a-InGaZnO4 at a low density of 5.53 g/cm³, O atom (neighbours Ga at 1.84 Å (which has 4 O), Ga at 1.85 Å (4 O), Zn at 2.05 Å (5 O); 3.44 Å from the defect) at an O vacancy (charge 0; the missing O was bonded to 2 In and 1 Ga; nearest metals In at 1.5 Å, In at 2.0 Å, Ga at 2.9 Å, Ga at 3.2 Å and In at 3.2 Å), broadened by 1 eV, energy scale aligned to the experimental peak of ZnO
functional: LAK with a full core hole on r²SCAN geometries
remark: such values missed their lab check; a learned potential made the glass
onset energy of the oxygen K-edge NEXAFS spectrum at the 0.25 Mb level: 532.16 eV
E_centroid (O K-edge XAS, 528–548 eV): 538.75 eV
energy of the 1st of 4 peaks in the oxygen K-edge X-ray absorption spectrum: 534.8 eV
absorption peak position E_peak at the O K edge (peak 2 of 4): 537.1 eV
energy of the 3rd of 4 peaks in the O K-edge XAS spectrum: 540.3 eV
position of the 4th of 4 absorption peaks at the O K edge: 546.1 eV

a-In–Ga–Zn–O with cation ratio In:Ga:Zn = 2:1:1, O atom (neighbours Ga at 1.82 Å (which has 4 O), Ga at 1.87 Å (6 O), In at 2.20 Å (6 O)), undefected host, quenched structure no. 4, broadening width 1 eV, energies corrected to reproduce the experimental peak in ZnO
functional: r²SCAN with half a core hole
remark: such values missed their lab check; a learned potential made the glass
onset energy of the oxygen K-edge NEXAFS spectrum at the 0.25 Mb level: 532.48 eV
E_centroid (O K-edge XAS, 528–548 eV): 539.52 eV
energy of the 1st of 3 peaks in the oxygen K-edge X-ray absorption spectrum: 534.7 eV
absorption peak position E_peak at the O K edge (peak 2 of 3): 538.2 eV
energy of the 3rd of 3 peaks in the O K-edge XAS spectrum: 540.6 eV

amorphous In2O3, O atom (of a hydroxyl; neighbours In at 2.19 Å (which has 5 O), In at 2.25 Å (5 O), In at 2.54 Å (6 O); H at 0.978 Å; 0.98 Å from the defect) at interstitial H (charge +1; as a hydroxyl; nearest metals In at 2.6 Å, In at 2.6 Å, In at 2.6 Å, In at 3.1 Å and In at 3.5 Å), 1 eV broadening, energy scale calibrated to ZnO's measured peak
functional: r²SCAN with a full core hole
remark: such values missed their lab check; a learned potential made the glass
onset energy of the oxygen K-edge NEXAFS spectrum at the 0.25 Mb level: 533.17 eV
E_centroid (O K-edge XAS, 528–548 eV): 539.14 eV
energy of the 1st of 2 peaks in the oxygen K-edge X-ray absorption spectrum: 535.7 eV
absorption peak position E_peak at the O K edge (peak 2 of 2): 538.9 eV

amorphous In-Ga-Zn oxide (In:Ga:Zn = 1:1:2), hydroxyl's O at interstitial H (charge +1)
functional: r²SCAN with a full core hole
remark: such values missed their lab check; a learned potential made the glass; some sites include a lasting rearrangement of the glass
mean O K-edge absorption onset over 16 sites (cross-section threshold 0.25 Mb, 1 eV broadening, calibrated to the measured ZnO peak): 533.57 eV
lowest O K-edge XAS onset energy among 16 sites (at a cross section of 0.25 Mb, broadened by 1 eV, aligned to the experimental ZnO peak): 532.88 eV
highest O K-edge XAS onset energy among 16 sites (at a cross section of 0.25 Mb, broadened by 1 eV, aligned to the experimental ZnO peak): 534.38 eV
1σ scatter of the O K-edge XAS onset over 16 sites: 0.44 eV
O K-edge absorption onset averaged over the 3 sites bonded to 1 Ga and 1 Zn (0.25 Mb threshold, 1 eV broadening, calibrated to the measured ZnO peak): 533.74 eV
O K-edge absorption onset averaged over the 4 sites bonded to 2 In and 1 Zn (0.25 Mb threshold, 1 eV broadening, calibrated to the measured ZnO peak): 533.23 eV

amorphous In-Zn oxide (In:Zn = 1:1), O atom (neighbours Zn at 1.97 Å (which has 4 O), In at 2.17 Å (6 O), In at 2.17 Å (6 O), In at 2.22 Å (5 O)), defect-free, quenched sample 3, 1 eV broadening, energy scale calibrated to ZnO's measured peak
functional: r²SCAN with a full core hole
remark: such values missed their lab check; a learned potential made the glass
onset energy of the oxygen K-edge NEXAFS spectrum at the 0.25 Mb level: 531.77 eV
E_centroid (O K-edge XAS, 528–548 eV): 538.47 eV
energy of the 1st of 2 peaks in the oxygen K-edge X-ray absorption spectrum: 533.9 eV
absorption peak position E_peak at the O K edge (peak 2 of 2): 539.0 eV